Simulation summary

1. CrSBr, two-dimensional structure: rev-vdW-DF2 total magnetic moment per atom 1.0 Bohr magnetons per atom